Simulation summary

Within RPBE//rev-vdW-DF2, the reaction Ru(cymene)(tmm)* → Ru(cyclo[C(CH(CH3)2)CHCHC(CH2)CHCH])(tmm)* + H* on Ru(0001) precovered with 7.5 NH per nm² (1.59 nm² cell, cymene: p-cymene, tmm: trimethylenemethane) (remark: the layer has a lower arrangement that the search missed; any barrier to entering the layer is left out) is found to have an apparent activation barrier, referenced to the gas-phase reactant of 2.98 eV. Within rev-vdW-DF2, the reaction Cu(dmap)2* → Cu(CH3N(CH3)CH2CH(CH2)O)(dmap)* + H* on Al-terminated θ-CuAl2(001) precovered with 2.7 CH3CH(CH2)CH3 per nm² (1.83 nm² cell, dmap: 1-dimethylamino-2-propoxide) (remark: this method missed its lab check on clean surfaces' barriers; the surface itself rearranges; the layer rearranges into a higher form than its reference, and a lower one may exist; the search may have missed a lower arrangement of the layer; any barrier to entering the layer is left out) is found to have an apparent activation barrier, referenced to the gas-phase reactant of -2.30 eV. HCOOH(ads) → HCO(ads) + OH(ads) on Rh(111) at an acac precoverage of 1.3 nm⁻² (1.57 nm² cell, acac: acetylacetonate) was studied in r2SCAN+rVV10//rev-vdW-DF2 (remark: the same calculation in rev-vdW-DF2 missed its lab check on clean surfaces' barriers; the barrier may be too high, as the path starts above the reactants' lowest state; any barrier to entering the layer is left out; the slab's lower magnetic state isn't used), where its apparent activation barrier, referenced to the gas-phase reactant equals -0.50 eV. the Ni(CO)4* → Ni(CO)3* + CO* step on a mixed Ni/Si-terminated NiSi(111) slab carrying 2.6 co-adsorbed N(CH3)2 per nm² (supercell area of 1.16 nm²) was studied in r2SCAN+rVV10//rev-vdW-DF2 (remark: the same calculation in rev-vdW-DF2 missed its lab check on clean surfaces' barriers; the layer rearranges into a higher form than its reference, and a lower one may exist; any barrier to entering the layer is left out), where its apparent activation barrier, referenced to the gas-phase reactant equals -0.27 eV. CH3OH* dissociation to CH3O* + H* on CH2CHCHCH2/Mo(110) with 1.8 CH2CHCHCH2 species/nm² (supercell area of 1.12 nm²) was studied in rev-vdW-DF2 (remark: this method missed its lab check on clean surfaces' barriers; the layer has a lower arrangement that the search missed; any barrier to entering the layer is left out), where its apparent activation barrier, referenced to the gas-phase reactant equals -0.64 eV. MoBr4* → MoBr3* + Br* on I-precovered, Si-terminated Mo3Si(110) (5.9 I/nm²) (supercell area of 1.35 nm²) was studied in rev-vdW-DF2 (remark: this method missed its lab check on clean surfaces' barriers; any barrier to entering the layer is left out), where its apparent activation barrier, referenced to the gas-phase reactant equals 0.13 eV. the reaction HCOOH* → HCO* + OH* on Ir(111) precovered with 3.9 CO per nm² (1.03 nm² cell) was studied in r2SCAN+rVV10//rev-vdW-DF2 (remark: the same calculation in rev-vdW-DF2 missed its lab check on clean surfaces' barriers; any barrier to entering the layer is left out), where its apparent activation barrier, referenced to the gas-phase reactant equals -0.55 eV. Within optB88-vdW//rev-vdW-DF2, the reaction NiCp(NO)* → Ni(Cp)* + NO* on Al/Ni-terminated NiAl(110) precovered with 10.7 H per nm² (supercell area of 0.94 nm²) (remark: the same calculation in rev-vdW-DF2 missed its lab check on clean surfaces' barriers; the barrier may be too high, as the path starts above the reactants' lowest state; the layer rearranges into a higher form than its reference, and a lower one may exist) is found to have an apparent activation barrier, referenced to the gas-phase reactant of -1.08 eV and a TS energy shift, covered minus clean surface, gas-referenced of 0.54 eV. the step SiHCl3* → SiCl3* + H* on EtCp-precovered CoSi(100) (Co/Si termination, 1.9 EtCp nm⁻²) (supercell area of 1.56 nm²) was studied in RPBE//rev-vdW-DF2 (remark: any barrier to entering the layer is left out), where its apparent activation barrier, referenced to the gas-phase reactant equals 1.19 eV. Within RPBE//rev-vdW-DF2, hydrogen transfer to the surface (Nb(CH3)3Cl2* → Nb(CH2)(CH3)2Cl2* + H*) on Si-terminated NbSi2(10-12) with an initial Si adatom density of 13.7 nm⁻² (supercell area of 1.53 nm²) (remark: the layer has a lower arrangement that the search missed) is found to have an apparent activation barrier, referenced to the gas-phase reactant of 1.38 eV. Within optB88-vdW//rev-vdW-DF2, the reaction WO2* → WO* + O* on Si-terminated tetragonal WSi2(112) precovered with 16.9 Si per nm² (1.24 nm² cell) (remark: the same calculation in rev-vdW-DF2 missed its lab check on clean surfaces' barriers; the layer has a lower arrangement that the search missed; the surface itself rearranges) is found to have an apparent activation barrier, referenced to the gas-phase reactant of -4.77 eV and a TS energy shift, covered minus clean surface, gas-referenced of -0.35 eV. AlI3* → AlI2* + I* on Ta-precovered, Al-terminated Al3Ta(110) (17.9 Ta/nm²) (supercell area of 1.4 nm²) was studied in r2SCAN+rVV10//rev-vdW-DF2 (remark: the same calculation in rev-vdW-DF2 missed its lab check on clean surfaces' barriers; further bonds break past the saddle), where its apparent activation barrier, referenced to the gas-phase reactant equals -4.74 eV and its TS energy shift, covered minus clean surface, gas-referenced equals -2.35 eV. MoO2Br2(ads) → MoO2Br(ads) + Br(ads) on MoSi2(112) (tetragonal, Si termination, H precoverage 7.3 nm⁻²) (supercell area of 1.24 nm²) was studied in optB88-vdW//rev-vdW-DF2 (remark: the same calculation in rev-vdW-DF2 missed its lab check on clean surfaces' barriers; the saddle has no imaginary mode on a rigid slab; the surface itself rearranges; the layer rearranges into a higher form than its reference, and a lower one may exist), where its apparent activation barrier, referenced to the gas-phase reactant equals -2.10 eV and its TS energy shift, covered minus clean surface, gas-referenced equals 0.85 eV. Within rev-vdW-DF2, iodine transfer to the surface (AlI3* → AlI2* + I*) on Al-terminated Al3Ti(110) with an initial Al adatom density of 17.1 nm⁻² (supercell area of 1.4 nm²) (remark: this method missed its lab check on clean surfaces' barriers; the top lies below the separated reactants or products) is found to have an apparent activation barrier, referenced to the gas-phase reactant of -1.55 eV and a TS energy shift, covered minus clean surface, gas-referenced of 0.88 eV.